First-principles data

[optB86b-vdW on r2SCAN geometries] RhSi (Pnma, orthorhombic), vacancy-mediated migration of Cr, Rh sublattice, paired with V_Rh, lattice parameters b < a < c, rich limits at the elemental references or the onset of spontaneous vacancy formation, other compounds not considered (remark: the same calculation in r2SCAN missed its lab check; an upper bound; diffusion in real samples may be far faster): activation energy for diffusion including vacancy formation in the rhodium-rich limit = 5.37 eV, activation energy for diffusion including vacancy formation in the silicon-rich limit = 3.80 eV
[HSE06 on r2SCAN geometries] amorphous Ga-Zn-O with Ga:Zn = 5:1, H atom (neighbours Ga at 1.69 Å (which has 4 O), Ga at 1.87 Å (3 O); nearest O at 2.54 and 2.59 Å) at an O vacancy holding two H (charge 0; as two H on metals; the missing O was bonded to 2 Ga and 1 Zn; nearest metals Ga at 1.7 Å, Ga at 1.9 Å, Zn at 2.0 Å, Ga at 3.0 Å and Ga at 3.2 Å) (remark: such values missed their lab check, which had only other elements; a learned potential made the glass): ²H quadrupole coupling C_Q (eQV_zz/h) = 0.060 MHz, asymmetry parameter of the nuclear quadrupole interaction = 0.21